| crystal | space group | case | functional | remark | result |
|---|---|---|---|---|---|
| ZrTa3Zn2 | No. 42 | - | HISS | - | calculated electronic band gap 0.00 eV |
| Nb3Ru4Ir | No. 139 | - | DFT (PBEsol) | - | elastic constant C33 356.6 GPa; elastic constant C44 126.5 GPa; isotropic Poisson ratio (VRH) 0.330; isotropic aggregate V_P 5.737 km s⁻¹; transverse elastic wave velocity in the polycrystal 2.890 km s⁻¹; θ_D from elastic constants 391.6 K |
| La2TeSeH2 | No. 187 | at the lattice parameters of Lu2TeSeH2 | DFT (r2SCAN) | - | average nearest-neighbor distance 2.455 angstrom; average of the 3 shortest interatomic distances from the La site 2.208 angstrom |
| Nb2Ga5Pd | No. 21 | - | DFT (r2SCAN) | - | volumetric mass density 8.437 g/cm3; average nearest-neighbor distance 2.661 angstrom; cell length a 5.314 angstrom; unit-cell parameter b 8.860 angstrom; cell parameter along the c axis 5.358 angstrom; mean Pd–neighbor distance (12 nearest neighbors) 2.829 angstrom |
| ordered Ga0.75Al0.25P | No. 38 | - | DFT (r2SCAN) | - | wavenumber of the lowest-lying optical phonon at the Brillouin zone centre (negative if imaginary) 83.68 1/cm; direction-averaged lattice contribution to the thermal conductivity at 300 K 52.01 W m-1 K-1; directionally averaged lattice thermal conductivity at 300 K without isotope scattering 53.70 W m-1 K-1 |
| In2Al4P5Sb | No. 156 | - | B3PW91 | - | calculated lowest direct band-gap energy E_dir 1.700 eV |
| Ag2ScBO4 | No. 82 | - | hybrid DFT (HSE06) | - | calculated electronic band gap 2.38 eV |
| NbAu | No. 123 | - | DFT-LDA | - | atomic volume 16.6 Å³/atom |
| GaNbO4 | No. 18 | - | DFT (PBEsol) | - | transverse elastic wave velocity in the polycrystal 2.921 km s⁻¹; θ_D from elastic constants 444.9 K |
| FeAs2O | Pmc21 | -3.6% uniaxial strain along [100] | PBEsol+DMFT | - | maximum long-time d-shell magnetic moment in the paramagnetic phase 3.757 Bohr magnetons; largest equal-time local magnetic moment of any d shell 3.800 Bohr magnetons |
| YZrZn2 | Fm-3m | - | HISS | - | atomic volume 20.5 Å³/atom |
| ordered AlP0.6As0.4 | No. 44 | - | GW (G0W0 from r2SCAN) | - | calculated lowest direct band-gap energy E_dir 2.151 eV |
| InGa2NAs2 | Cm | - | DFT (r2SCAN) | - | DOS near E_F (about ±0.2 eV) 0.044 states/eV per atom |
| Na4RaP2 | No. 166 | - | DFT (PBEsol) | doubtful | total (electronic + ionic) dielectric constant 23.0 |
| Ti2SnN | No. 166 | - | DFT-LDA | - | wavenumber of the lowest-lying optical phonon at the Brillouin zone centre (negative if imaginary) 103.2 1/cm |
| SrYAgTe3 | No. 63 | - | r2SCAN+SOC | - | harmonic mean of the directional hole effective masses 0.313 m₀ |
| Ru4GeSi3 | R3 | - | rev-vdW-DF2 | - | calculated lowest direct band-gap energy E_dir 0.301 eV |
| Li3BrICl | No. 9 | +1.5% biaxial strain in (100), no Poisson relaxation | PET-OMAD-S (machine-learned potential) | - | ΔE vs. the undeformed cell 1.588 meV atom⁻¹; average in-plane stress (σ_xx + σ_yy)/2 (tensile > 0) 0.652 GPa |
| Al3PSb2 | No. 156 | under 3 GPa pressure | DFT (r2SCAN) | - | calculated electronic band gap 0.81 eV |
| InGa2P3 | No. 119 | biaxially strained by +2.4% in the (001) plane | DFT (r2SCAN) | - | cell length a 4.044 angstrom; cell parameter along the c axis 16.52 angstrom; volumetric mass density 4.268 g/cm3; average nearest-neighbor distance 2.424 angstrom; minimum distance from In to its nearest neighbors 2.537 angstrom; longest In bond length in the first coordination shell 2.537 angstrom |
| KGdTe2 | R-3m | +0.8% uniaxial strain along [0001] | DFT (r2SCAN) | - | wavenumber of the lowest-lying optical phonon at the Brillouin zone centre (negative if imaginary) 86.16 1/cm |
| ordered In0.8Al0.2As | No. 119 | - | hybrid DFT (HSE06) | - | enthalpy of formation -0.40 eV atom⁻¹ |
| ordered Na0.25Li0.75Cl | No. 44 | - | DFT (r2SCAN) | - | relative permittivity ε_r (electronic contribution, averaged over directions) 2.375; mean long-wavelength refractive index 1.541 |
| MgTiPdIn | No. 99 | - | HSEsol | - | DOS near E_F (about ±0.2 eV) 0.413 states/eV per atom |